Q: What does DFT-PBEsol give for Pt₈In₂As (space group P4/mmm) (cell and coordinates from the r²SCAN meta-GGA)?
A: The mean Fermi velocity is 3.97 ×10⁵ m/s.

Task: estimate the r2SCAN+rVV10 result for the P21/c monoclinic phase of Hf₀.₅Zr₀.₅O₂ with Ga dopants on 3.12% of cation sites and Ta co-dopants on 3.12% (stress-free, Hf₁₅Zr₁₅GaTaO₆₄ SQS supercell, one configuration).
Answer: effective coordination number of Ga 5.7, mean bond length of Ga 2.024 Å, effective coordination number of Hf 6.7, mean bond length of Hf 2.127 Å, effective coordination number of Zr 6.7 and mean bond length of Zr 2.136 Å

Task: estimate the r2SCAN+rVV10 result for a free-standing (001) film of 2 cation layers cut from polar orthorhombic (Pca21) Hf0.5Zr0.5O2 (polar axis c, Hf and Zr in alternate planes, bare, faces named by its polarization as cut) (remark: not checked against measurements; the film left that phase as it relaxed, and what it became depends on the search).
Answer: mean bond length of O bound to 2 cations (at the polarization's positive face) 2.01 Å, mean Bader charge of O bound to 2 cations (at the polarization's positive face) -1.28 e, mean bond length of O bound to 3 cations (at the polarization's positive face) 2.08 Å and mean Bader charge of O bound to 3 cations (at the polarization's positive face) -1.31 e

Q: What does PBEsol on r2SCAN+rVV10 geometries give for the B_Al–Sc_Al defect pair at the (11-20) 180° domain wall in wurtzite AlN (armchair inversion domain boundary, charge state 0, defect pair at (0.333, 0.667, 0) and (-0.667, -0.333, 0) in the nonpolar parent cell, wall area 107 Å² per pair, wall kept planar during motion) (remark: not checked against measurements)?
A: The highest overall climb for the wall to pass the defect (easier direction) is 2.106 eV, the highest overall climb for the wall to pass the defect (harder direction) is 2.106 eV and the barrier for the same area of wall without the defect is 1.873 eV.

Q: What does RPBE give for chlorine at a coherent Σ3 (111)[1-10] twin boundary in face-centered cubic copper (1.51 solutes per nm² of boundary) (remark: the same calculation in r2SCAN missed its lab check; the solute's site lies off the boundary plane)?
A: The segregation energy from its most stable site in bulk Cu (negative if bound) (most stable site) is 0.01 eV.

Q: What does r2SCAN on r2SCAN+rVV10 geometries give for an N atom (in BClH2N; bonded to 2 H and B; donating an H bond to N) of the adsorbed product of the step N-BCl2* + NH3 → N-BCl(NH2)* + HCl (earlier: BCl3 binds at N-H and loses Cl as HCl) on β-Si3N4(0001) with 6.0 NH2 and 6.0 NH per nm² (coverage 0.67 per nm²) (remark: the product may have lower forms)?
A: The Bader charge of N (ground state) is -1.67 e, the Bader charge of N (with the core hole, counting its charge) is -1.47 e and the adsorbate's gain of Bader electrons with the core hole (which overstates the charge transfer) is 0.19.

Q: What does DFT-PBEsol give for a random distribution of interstitial hydrogen in NiSi (nickel monosilicide) (space group Pnma) (12.0 for every 100 atomic sites of the perfect crystal)?
A: The root-mean-square displacement of the atoms from their lattice sites is 0.07 Å, the largest principal strain against the perfect crystal at equal volume (in any cell, uncertain by up to 2 points) is 1.2 %, the mean number of Si neighbors of an interstitial is 2 and the mean number of Ni neighbors of an interstitial is 3.

Q: What does ωB97M-V/SMD//B3LYP-D4 give for the second intermediate in the aqueous cleavage of the Ge-H bond of Ge(GeH3)(OH)2-H (a cluster model of germanium) by OH⁻ (3 further explicit waters, etchant at 1 mol/L, associative path; at this point: with the bond broken and a new group on the center)?
A: The intrinsic atomic orbital charge on the central Ge is 1.31 e and the intrinsic atomic orbital charge on the leaving H is -0.55 e.

Task: estimate the scalar-relativistic r2SCAN result for a system of two uncharged Cs atoms in free space (lowest-energy spin-unrestricted solution found).
Answer: expectation value of S² (2.4 Å apart) 0.00, expectation value of S² (2.6 Å apart) 0.00, expectation value of S² (2.8 Å apart) 0.00, expectation value of S² (3 Å apart) 0.00, expectation value of S² (3.25 Å apart) 0.07 and expectation value of S² (3.5 Å apart) 0.17

Task: estimate the DFT (r2SCAN) result for fluorine substituting for oxygen in amorphous InGaZnO₄ generated with a cooling rate of 270 K/ps (original local environment of the O site: 1 Ga at 1.84 Å, 2 Zn at 1.98 and 2.15 Å, 1 In at 2.20 Å) (remark: a learned potential made the glass; not checked against measurements; one site in one model).
Answer: transition level below conduction band (+1/-1) -0.61 eV

Task: estimate the DFT (r2SCAN) result for a Hf–C defect pair (Hf(Si)–C(Si)) in alpha-quartz silica (space group P3₂21) (charge 0, C1 symmetry, local vibrational mode: the highest of 5, in a phonon gap) (remark: its lab check passed, but had no case like this; the structure may be metastable in r2SCAN).
Answer: harmonic wavenumber 1033 cm-1 and harmonic wavenumber (¹³C in place of ¹²C at the defect's C) 1018 cm-1

Task: estimate the DFT-PBEsol result for the P21/c monoclinic phase of HfO₂ with Al dopants on 12.5% of cation sites and Nb co-dopants on 12.5% (stress-free, Hf₂₄Al₄Nb₄O₆₄ SQS supercell, one configuration) (remark: not checked against measurements).
Answer: mean optical permittivity 5.08

Q: What does r2SCAN+rVV10 give for a surface Mo atom (bonded to 10 Mo, and to F of the adsorbate; level with the adsorbate-free surface's top heavy atom; one of 7 alike) beside the adsorbed product of the step WF4* → WF3* + F* (earlier: WF6 dissociates at its bond to F, then the fragment gives F to the face) on bare Mo(110) (coverage 0.89 per nm²) (remark: the product may have lower forms)?
A: The shortest bond length Mo-Mo is 2.64 Å, the longest bond length Mo-Mo is 3.17 Å and the bond length Mo-F (to the adsorbate) is 2.32 Å.

Task: estimate the r2SCAN ΔSCF on r2SCAN+rVV10 geometries result for a Si atom (bonded to 3 C and Cl) of intact adsorbed SiMe3Cl on clean TiN(100) surface (surface concentration Γ = 0.86 nm⁻²) (remark: not checked against measurements; at best metastable, as a reacted form is lower).
Answer: initial-state part of the Si 2p3/2 shift (relative to Si bonded to 3 C and Cl in gaseous SiMe3Cl, after adding the adsorbate-free surface's work function) 0.64 eV

Task: estimate the r2SCAN + SOC result for Zr5Sb4 (space group P63/mcm) (r2SCAN structure).
Answer: product ρλ of resistivity and mean free path (constant mean free path, along a) 27.3 ×10⁻¹⁶ Ω m², product ρλ of resistivity and mean free path (constant mean free path, along c) 13.0 ×10⁻¹⁶ Ω m² and product ρλ of resistivity and mean free path (constant mean free path, from the conductivity's mean over directions) 20.0 ×10⁻¹⁶ Ω m²

Task: estimate the r2SCAN on HSE06 geometries result for interstitial N in BN (space group F-43m) (charge 0, spin 1/2, about D2 symmetry, nucleus: B with 4 N at 1.54 to 1.58 Å, 2.5 Å from the atom with the most spin, mean of 4 alike) (remark: in a test radical the isotropic part was over 25% off the all-electron value).
Answer: isotropic ¹¹B hyperfine coupling a 0.37 MHz and axial ¹¹B hyperfine coupling b (A∥ = a + 2b) 0.91 MHz

Task: estimate the rev-vdW-DF2 result for the reaction Al(C2H5)F* → Al(C2H5)* + F* on Al-terminated Al3Ta(110).
Answer: Al-F distance in the transition state (breaking bond) 2.59 Å, magnitude of the transition state's imaginary frequency (rigid slab) 98 cm-1, net Bader charge on the adsorbate in the transition state -0.58 e and zero-point correction to the forward barrier -0.02 eV

Q: What does DFT (r2SCAN) give for an O atom (bonded to 1 In and 3 Zn; 3.54 Å from the defect) at an O vacancy holding one H (charge +1; as H on metal; the missing O was bonded to 2 In and 2 Zn; nearest metals Zn at 1.8 Å, Zn at 2.3 Å, In at 2.5 Å, In at 2.6 Å and Zn at 2.8 Å) in amorphous oxide of In and Zn in the atomic ratio 1:3 (remark: not checked against measurements; a learned potential made the glass; without the cell's charged background, about 0.2 eV higher per unit of positive charge; with the core hole its sign may differ)?
A: The initial-state O 1s binding-energy shift (relative to its element's mean in the defect-free film) is -0.18 eV and the initial-state O 1s binding-energy shift (relative to the same atom without the defect) is -0.04 eV.

Task: estimate the PBEsol on HSE06 geometries result for P on O's site in monoclinic HfO2 (space group P21/c) (charge +2, spin 1/2, on the O site with 3 Hf at a mean 2.08 Å, about C1 symmetry, nucleus: P with 1 O at 1.69 Å and 3 Hf at 2.50 to 2.82 Å, part of the defect and with the most spin) (remark: this charge is never the stable one).
Answer: net spin on the atom (in its Voronoi cell) 0.513 electrons

Task: estimate the rev-vdW-DF2 result for the band of the Ge-H stretch of GeH bonded to three Ge (4 modes per cell) on Ge(100)-(2×1), with one OH and one H on each dimer, and every OH on the same side of the row (1.3 nm² cell).
Answer: harmonic wavenumber (intensity-weighted mean) 1979 cm-1

Task: estimate the r2SCAN-D4//ωB97X-D3(BJ) result for the gas-phase dissociative ionization e⁻ + HfCl3(OH) → HfCl3 + OH⁺ + 2 e⁻ (remark: not checked against measurements).
Answer: thermochemical threshold energy at 0 K 18.67 eV

Task: estimate the rev-vdW-DF2 result for the reaction SiI* → I* + Si* on Si-terminated hexagonal MoSi2(10-11) (remark: this method missed its lab check; the barrier may be too low, as DFT didn't follow the whole path).
Answer: activation barrier from the adsorbed reactant 0.37 eV

Task: estimate the RPBE//rev-vdW-DF2 result for the formation of NH* and OH* from NH₂* and O* on the (001) facet of β-Mo₂N terminated by both molybdenum and nitrogen (remark: not checked against measurements).
Answer: reaction energy (each species adsorbed separately) 0.13 eV

Q: What does DFT (r2SCAN) give for Ni on Zr's site in ZrB2 (space group P6/mmm)?
A: The Bader charge of Ni is 0.22 e, the magnetic moment of Ni is 0.0 μB, the relaxation volume is -2.2 Å³ and the shortest Ni-B distance is 2.12 Å.

Task: estimate the ωB97M-V//ωB97X-D3(BJ) result for dissociative electron ionisation of isolated B₂(OH)₄ to HOB(OH)B(O)OH⁺ + H + 2e⁻ (cation rearranged) (parent molecule: tetrahydroxydiboron) (remark: not checked against measurements).
Answer: thermochemical threshold energy at 0 K 9.38 eV

Q: What does LAK on r2SCAN geometries give for an O atom (bonded to 2 In and 2 Ga; to 1 In and 2 Ga without the defect; 2.99 Å from the defect) at an O vacancy (charge 0; the missing O was bonded to 1 In and 2 Ga; nearest metals Ga at 1.4 Å, Ga at 2.0 Å, In at 2.1 Å, Ga at 3.4 Å and Ga at 3.4 Å) in amorphous oxide of In and Ga in the atomic ratio 1:2 (remark: such values missed their lab check; a learned potential made the glass)?
A: The quadrupole coupling C_Q of ¹⁷O is 2.94 MHz.

Task: estimate the hybrid DFT (HSE06) result for GaN (wurtzite), La content 4.17% of cation sites (zero stress, single Ga₄₆La₂N₄₈ SQS, monodomain state) (remark: the same calculation in r2SCAN+rVV10 missed its lab check).
Answer: piezoelectric constant d33 3.1 pm/V, piezoelectric constant d31 -1.6 pm/V, piezoelectric constant d15 -3.8 pm/V and piezoelectric constant d33,f of a clamped film (along c) 2.26 pm/V

Q: What does HSE06 on r2SCAN+rVV10 geometries give for AbA/CaC/BcB/CbC-stacked 4-layer MoSe₂ (atomic planes listed from the bottom, A/B/C for anions and a/b/c for cations) (remark: not checked against measurements)?
A: The valence band maximum relative to the vacuum above (at Γ) is -5.408 eV, the share of the valence band maximum on layer 1 from the bottom is 18 %, the share of the valence band maximum on layer 2 from the bottom is 49 %, the share of the valence band maximum on layer 3 from the bottom is 28 %, the share of the valence band maximum on layer 4 from the bottom is 5 % and the conduction band minimum relative to the vacuum above (at 0.56 of the way from Γ to K) is -3.878 eV.

Task: estimate the LAK on r2SCAN geometries result for a Ga atom (neighbours O at 1.83, 1.84 and 1.87 Å; H at 1.64 Å; nearest metal Ga at 3.18 Å; 1.64 Å from the defect) at an O vacancy holding one H (charge +1; as H on metal; the missing O was bonded to 2 In and 2 Ga; nearest metals Ga at 1.8 Å, Ga at 2.1 Å, In at 2.5 Å, In at 2.5 Å and Zn at 3.2 Å) in a-InGaZnO (In:Ga:Zn = 4:2:3) (remark: such values missed their lab check; a learned potential made the glass).
Answer: quadrupole coupling C_Q of ⁷¹Ga 22.0 MHz and field-gradient asymmetry η 0.44

Q: What does DFT (LDA) give for polar orthorhombic (Pca21) Hf0.5Zr0.5O2 with In on 12.5% of the cation sites and Nb on 12.5% of the cation sites (stress-free, one quasi-random Hf12Zr12In4Nb4O64 cell, uniform polarization reversal with the polar and spacer layers swapping roles) (remark: not checked against measurements; another path to the same state is lower)?
A: The switching barrier is 99.9 meV per formula unit.

Q: What does rev-vdW-DF2 give for SiHOC(CH₃)(CHC(CH₃)(O)) on Ru(10-11) (remark: some starts fell apart, so it may be short-lived)?
A: The shortest bond from adsorbate O to surface Ru is 2.13 Å, the shortest bond from adsorbate C to surface Ru is 2.10 Å, the shortest bond from adsorbate Si to surface Ru is 2.35 Å, the longest C-C bond length within the adsorbate is 1.51 Å, the longest C-O bond length within the adsorbate is 1.40 Å and the O-Si bond length within the adsorbate is 1.70 Å.

Task: estimate the DFT (r2SCAN) result for an In atom (bonded to 6 O at 2.10 to 2.33 Å) in amorphous In-Ga-Zn oxide (In:Ga:Zn = 2:2:1) (defect-free, quenched sample 3) (remark: such values missed their lab check, which had only other elements; a learned potential made the glass).
Answer: quadrupole coupling C_Q of ¹¹⁵In -151 MHz and field-gradient asymmetry η 0.83